r2SCAN+rVV10 predicts that a surface O atom (bonded to Hf, and to Mo of the adsorbate; accepting an H bond from O; 0.3 Å above the adsorbate-free surface's top heavy atom; one of 2 alike) beside the adsorbed product of the step O-H* + O-MoO2Cl* → (O)2MoO2* + HCl (earlier: MoO2Cl2 binds at O-H and loses Cl as HCl) on hydroxylated monoclinic HfO2 (-111) facet with 2.3 terminal OH and 2.3 μ-OH groups per nm² (coverage 0.76 per nm²) (remark: the product may have lower forms) has a bond length O-Hf of 2.14 Å, a bond length O-Mo (to the adsorbate) of 1.83 Å and a hydrogen-bond length from H to its acceptor (accepted from O) of 2.04 Å.